DFT results

Calculations on an In atom (bonded to 6 O; 3.95 Å from the defect) at an O vacancy (charge +2; the missing O was bonded to 3 Ga; nearest metals Ga at 1.6 Å, Ga at 2.0 Å, Ga at 2.1 Å, In at 2.9 Å and Ga at 3.6 Å) in amorphous indium gallium oxide with an atomic In:Ga ratio of 1:5 with r2SCAN meta-GGA (remark: not checked against measurements; a learned potential made the glass; without the cell's charged background, about 0.2 eV higher per unit of positive charge; with the core hole its sign may differ) yield an initial-state In 1s core-level shift (CLS) from the mean In binding energy in the defect-free film of 0.08 eV and an initial-state In 1s core-level binding energy shift relative to the same atom in the defect-free structure of 0.52 eV.

With r2SCAN meta-GGA, we obtain for an In atom (bonded to 7 O; to 6 O without the defect; 2.71 Å from the defect) at an O vacancy holding two H (charge +2; as one H on metal and a hydroxyl; the missing O was bonded to 2 In and 2 Ga; nearest metals Ga at 1.9 Å, In at 2.2 Å, In at 2.3 Å, Ga at 3.3 Å and Ga at 3.5 Å) in amorphous indium gallium oxide with an atomic In:Ga ratio of 2:1 (remark: not checked against measurements; a learned potential made the glass; without the cell's charged background, about 0.2 eV higher per unit of positive charge; with the core hole its sign may differ) an initial-state In 1s core-level shift (CLS) from the mean In binding energy in the defect-free film of 0.23 eV and an initial-state In 1s core-level binding energy shift relative to the same atom in the defect-free structure of 0.23 eV.

With r2SCAN meta-GGA, we obtain for an In atom (bonded to 5 O; to 6 O without the defect; 2.61 Å from the defect) at interstitial H (charge -1; as a hydroxyl; nearest metals In at 2.5 Å, Zn at 2.5 Å, In at 2.6 Å, In at 2.7 Å and In at 3.0 Å) in amorphous In-Zn oxide (In:Zn = 2:1) (remark: not checked against measurements; a learned potential made the glass; it may ionize in a larger cell; metals trap two of the electrons, and in HSE06 such forms are almost never as stable as charge +1; without the cell's charged background, about 0.2 eV higher per unit of positive charge; with the core hole its sign may differ) an initial-state In 1s core-level shift (CLS) from the mean In binding energy in the defect-free film of 0.20 eV and an initial-state In 1s core-level binding energy shift relative to the same atom in the defect-free structure of -0.01 eV.

With r2SCAN meta-GGA, we obtain for an In atom (bonded to 5 O; to 6 O without the defect; 2.56 Å from the defect) at an O vacancy (charge 0; the missing O was bonded to 3 In; nearest metals In at 1.5 Å, In at 2.2 Å, In at 2.6 Å, In at 3.5 Å and Zn at 3.5 Å) in amorphous In-Ga-Zn oxide (In:Ga:Zn = 5:1:6) (remark: not checked against measurements; a learned potential made the glass; includes a lasting rearrangement of the glass; with the core hole its sign may differ) an initial-state In 1s core-level shift (CLS) from the mean In binding energy in the defect-free film of 0.15 eV and an initial-state In 1s core-level binding energy shift relative to the same atom in the defect-free structure of 0.53 eV.

With r2SCAN meta-GGA, we obtain for an In atom (bonded to 5 O; 3.52 Å from the defect) at an O vacancy holding one H (charge -1; as H on metal; the missing O was bonded to 4 In; nearest metals In at 2.0 Å, In at 2.1 Å, In at 2.3 Å, In at 2.4 Å and In at 3.8 Å) in amorphous In-Ga oxide (In:Ga = 1:1) (remark: not checked against measurements; a learned potential made the glass; it may ionize in a larger cell; metals trap two of the electrons, and in HSE06 such forms are almost never as stable as charge +1; without the cell's charged background, about 0.2 eV higher per unit of positive charge; with the core hole its sign may differ) an initial-state In 1s core-level shift (CLS) from the mean In binding energy in the defect-free film of 0.26 eV and an initial-state In 1s core-level binding energy shift relative to the same atom in the defect-free structure of 0.02 eV.